Calculated properties

| compound | symmetry | case | functional | result |
|---|---|---|---|---|
| Al3Si | Pm-3m | (111) facet | DFT (r2SCAN) | adsorption energy of F by r2SCAN -1.473 eV |
| As2Co2La | I4/mmm | - | DFT (PBEsol) | mean surface energy of the equilibrium shape 1.01 J/m²; share of the equilibrium shape on its main form of face 71 %; flatness of the equilibrium shape 1.499; elongation of the equilibrium shape 1; sphericity of the equilibrium shape 0.88; formation energy of a 5 nm particle -0.655 eV per atom |
| N6WZr3 | Ia-3 | - | the study of doping limits (r²SCAN, against HSE06's band edges) | n-type doping limit below the conduction-band bottom 0.87 eV |
| Mg3Se4Zn | Pmn2_1 | - | r²SCAN+rVV10 | mean surface energy of the equilibrium shape 0.63 J/m²; flatness of the equilibrium shape 1.07; formation energy of a 5 nm particle -1.158 eV per atom |
| MnPt2Se6 | P-31m | - | r²SCAN+rVV10 | formation energy -0.50 eV per atom |
| glaserite-type K3O8ScV2 | - | - | r²SCAN+rVV10 | electrons' distance to the next band at their edge 0.00 eV; holes' least distance to the next band, among the states near their edge 0.00 eV; hole mass in the lightest direction 2.69 mₑ; hole mass in the heaviest direction 3.01 mₑ; distance from the holes' edge to the other spin's 0.00 eV; holes' distance to the next band at their edge 0.38 eV |
| ScAsTe | P4/nmm | - | optB86b-vdW | volume 21.9 Å³ per atom |
| Cu16Ge8MgS32Zn7 | P-42m | - | r²SCANh | net magnetic moment 0.00 μB per atom |